harmonic transition-state theory on RPBE//rev-vdW-DF2 run on reaction Pt(CH3)3(Cp)* + H* → Pt(CH3)3* + CpH* on Pt(111) (remark: only an estimate, as no saddle converged) finished: base-10 logarithm of the per-site forward rate constant in s⁻¹ at 200 °C and unit coverages = 5.6, base-10 logarithm of the per-site forward rate constant in s⁻¹ at 300 °C and unit coverages = 7.0, base-10 logarithm of the per-site forward rate constant in s⁻¹ at 400 °C and unit coverages = 8.1, log10 of the reverse rate constant in s⁻¹ at 300 °C, per site at unit coverages = -6.2
LAK run on fluorine interstitial in an amorphous Al2O3 capacitor stack with Ru(0001) electrodes, electrode side of interface 2, 3.5 Å from the interface, 10.5×10¹³ /cm² (remark: one site in one model; not checked against measurements) finished: E_f(E_F,electrode) relative to molecular F2 = 2.41 eV
harmonic transition-state theory on r2SCAN+rVV10//rev-vdW-DF2 run on the reaction SiH3CH3* → SiH2CH3* + H* on Ni/Si-terminated NiSi(111) precovered with 1.9 dmap per nm², 1.54 nm² cell, dmap: 1-dimethylamino-2-propoxide (remark: the same calculation in rev-vdW-DF2 missed its lab check on clean surfaces' barriers; the layer rearranges into a lower form than its reference; the layer has a lower arrangement that the search missed; the saddle has no imaginary mode on a rigid slab; the barrier may be too low, as DFT didn't follow the whole path) finished: log10 of the reverse rate constant in s⁻¹ at 300 °C, per site at unit coverages = 0.5
HSE06-D3(BJ)//r2SCAN+rVV10 with a CCSD(T) cluster correction run on β-Si3N4(0001) with 6.0 F and 6.0 NH per nm², etch step (*N)SiF3 + H2O(g) → *NH + SiF3(OH)(g) (H2O breaking the last Si-N back bond; once the site has reacted with 2 HF), 1.50 nm² cell (remark: r2SCAN+rVV10 missed its lab check on barriers) finished: ΔE‡ relative to the adsorbed reactants = 1.67 eV, E(TS) − E(separated reactants) = 1.25 eV, backward barrier from the surface-bound products = 1.95 eV
DLPNO-CCSD(T)/CBS//B3LYP-D4 plus ωB97M-V/SMD solvation run on the aqueous cleavage of the Si-O bond of Si(CH3)2(OH)-OH (a cluster model of a low-k organosilicate) by water, 3 further explicit waters, in pure water, associative path (remark: this method missed its lab check) finished: ΔG(separated reactants → reactant complex) at 25 °C = 14.5 kJ mol⁻¹, relative Gibbs free energy of TS1 (Si-O bond forming and 3 H transfers, 25 °C, separated reactants set to zero) = 140.7 kJ mol⁻¹, ΔG for forming the first intermediate, an adduct, from the separate reactants at 25 °C = 124.5 kJ mol⁻¹, Gibbs free energy of the second intermediate (adduct) relative to the separated reactants at 25 °C = 146.9 kJ mol⁻¹, Int3 adduct free energy vs. free reactants (25 °C) = 125.5 kJ mol⁻¹, relative Gibbs energy of transition state 4 with respect to the separated reactants, Si-O bond breaking and 3 H transfers, at 25 °C = 139.4 kJ mol⁻¹
PBEsol on HSE06 geometries run on hexagonal gallium(III) nitride, complex formed by Mn replacing Ga and a Ga vacancy (Mn_{Ga}–V_{Ga}), charge +2, spin 5/2, about Cs symmetry, nucleus: Ga with 4 N at 1.93 to 1.95 Å, 6.11 Å from the atom with the most spin, mean of 2 alike (remark: a state with opposed spins is lower; the ground state is unsure; not a gapped ground state in this method) finished: C_Q(⁶⁹Ga) = 10.9 MHz, spin density integrated over the atom's Voronoi cell = -0.001 electrons
r2SCAN run on indium zinc oxide (amorphous, 1 In per 3 Zn), 11 O atoms (those within 4 Å of the defect) at interstitial H (charge -1; as H on metal; nearest metals Zn at 1.6 Å, In at 1.9 Å, Zn at 2.4 Å, Zn at 3.1 Å and Zn at 3.4 Å) (remark: not checked against measurements; a learned potential made the glass; usually not the lowest form at this charge; without the cell's charged background, about 0.2 eV higher per unit of positive charge) finished: site-averaged initial-state O 1s CLBE shift relative to the same sites without the defect = 0.00 eV
rev-vdW-DF2 run on surface reaction Al(CH3)F2_ads → AlF2_ads + CH3_ads on NiAl(100), Al termination finished: Al-C bond length in the transition state (breaking bond) = 2.53 Å, abs(ν_imag) at the TS, rigid slab = 71 cm-1, net QTAIM charge on the adsorbate in the transition state = -1.30 e, ΔZPE‡ (forward) = -0.01 eV
r2SCAN+rVV10 run on a shorted capacitor of polar (Pca21) Hf0.5Zr0.5O2 (001) between Mo(110) electrodes, 8 cation planes thick, ordered alloy, bcc Mo strained to fit the film, abrupt single-domain model, polarization counted from cubic fluorite, with Mg in place of all the outermost cations and 1 O removed for each outermost cation at its top interface, polarized toward the top interface, planes counted from the interface that the polarization points away from (remark: not checked against measurements; the film became distorted at an interface) finished: average Bader charge of the cations in cation plane 1 = 2.46 e, average Bader charge of the cations in cation plane 2 = 2.67 e, average Bader charge of the cations in cation plane 3 = 2.67 e, average Bader charge of the cations in cation plane 4 = 2.67 e, average Bader charge of the cations in cation plane 5 = 2.67 e, average Bader charge of the cations in cation plane 6 = 2.67 e
TASK run on V_O near the amorphous-Al2O3/ZnO(11-20) interface, d = 2.3 Å from interface 2 into a-Al2O3, local coordination 3 × Al (remark: one site in one model; shallow levels aren't counted; a nearby site is lower; a lower state of another sort isn't counted; a lower structure may be missing) finished: equilibrium charge state with E_F = E_VBM of ZnO = 2 e, lowest-energy charge state with the Fermi level at the ZnO CBM = 0.00 e
r2SCAN run on substitutional P on the Co site at the coincidence-site interface of Si-terminated CoSi2(111) and elemental Ru(0001), 1 solute per 0.86 nm², 7:13 surface unit cell match, twist angle 5.2°, Ru strain 2% and 2% (remark: not checked against measurements; an idealized interface, with no sites tried inside the Ru; the conductor would break within itself first) finished: free surface segregation energy, substitutional bulk CoSi2 reference, solute at the Ru fracture surface, negative for binding = -2.28 eV
r2SCAN-D4/SMD//B3LYP-D4 run on Si–N bond cleavage in SiF3-N(SiH3)2 (silicon nitride cluster model) via acid hydrolysis with aqueous H3O⁺, 4 added explicit waters, c(etchant) = 1 mol/L, along the associative path (remark: this method missed its lab check; probably too high, as the hydronium must stay beside the bond; ωB97M-V's Si-N barriers are far below those from measured etch rates) finished: largest free energy barrier at 25 °C measured from the reactants or any preceding minimum = 45.2 kJ mol⁻¹, common logarithm of the transition-state theory (TST) rate per bond per second in 1 molar etchant at 25 °C = 4.9
harmonic transition-state theory on r2SCAN+rVV10//rev-vdW-DF2 run on the reaction Hf(NH3)Br4* → Hf(NH2)Br4* + H* on Hf/N-terminated HfN(100) (remark: the same calculation in rev-vdW-DF2 missed its lab check on barriers; a much lower path may exist) finished: log₁₀ of the forward rate constant k_f (s⁻¹) at 200 °C = -5.0, log₁₀ of the forward rate constant k_f (s⁻¹) at 300 °C = -2.0, log₁₀ of the forward rate constant k_f (s⁻¹) at 400 °C = 0.1, log10 of the reverse rate constant in s⁻¹ at 300 °C, per site at unit coverages = -9.6
r2SCAN+rVV10 on rev-vdW-DF2 geometries run on clean Nb(110) single-crystal surface, ordered monolayer of the thiol C12H26S (R-SH → RS* + ½ H2, R = dodecyl) (remark: this kind of calculation missed its lab check) finished: molecular areal density of lowest energy per molecule (candidates 3.72, 4.34 and 5.21) = 4.34 molecules/nm²
r2SCAN ΔSCF on r2SCAN+rVV10 geometries run on hydroxylated (-111) surface of monoclinic HfO2 with 2.3 terminal and 2.3 bridging OH groups per nm², surface O atom (bonded to Hf, and to Co of the adsorbate; accepting an H bond from O; 0.1 Å below the adsorbate-free surface's top heavy atom) beside the adsorbed product of the step O-H* + CoCp2 → O-Co(C5H5)* + CpH, coverage 0.76 × 10¹⁴ cm⁻² (remark: its lab check passed, but had no case like this; the product may have lower forms) finished: initial-state contribution to the O 1s core-level shift relative to the substrate peak = -0.92 eV
HSE06 run on wurtzite zinc(II) oxide, P replacing O (P_{O}), total magnetic moment 0 μB for q = +3 and 1 μB for q = +2, metastable configuration at q = +3 (remark: the same atoms are lower as another defect; a lower electronic state was found; it has rearranged away from the named sites; one charge is never the lowest (negative U); from an extrapolated curve; such values missed their lab check) finished: reorganisation energy λ for q = +2, starting at the q = +3 equilibrium geometry = 1.72 eV